First-principles data

## In<sub>2</sub>Ag<sub>5</sub>Ba (Immm)
r²SCAN results
electron occupation of the 5p subshell per barium atom: 6.0
normalized first moment of the occupied Ba 5p projected density of states about E<sub>F</sub>: -13.79 eV
electron occupation of the 4d subshell per silver atom: 9.8
normalized first moment of the occupied Ag 4d projected density of states about E<sub>F</sub>: -4.82 eV
electron occupation of the 5s subshell per indium atom: 1.5
normalized first moment of the occupied In 5s projected density of states about E<sub>F</sub>: -5.44 eV

## Bi<sub>2</sub>Te<sub>4</sub>O<sub>11</sub> (P2<sub>1</sub>/c)
r²SCAN results
hole effective mass m<sub>h</sub>* at 18° from [100]: 4.9 m_e
b-axis hole mass m<sub>h</sub>,b: 5.1 m_e
hole effective mass m<sub>h</sub>* at 18° from the (001) normal: 9.3 m_e

## URbCl<sub>4</sub> (C2/c)
r²SCAN+U shifted to the HSE06 gap results
n(0): 2.43
ε<sub>∞</sub>: 5.90
birefringence Δn at long wavelengths: 1.660
Δn(589 nm): 0.982
direct absorption edge (α = 1 μm⁻¹): 0.89 eV
theoretical onset–gap separation (E<sub>onset</sub> − E<sub>gap</sub>): 0.00 eV

## SnPuRbSe<sub>3</sub> (P2<sub>1</sub>/m)
r²SCAN+rVV10 results
electron effective mass m*: 7.00 m_e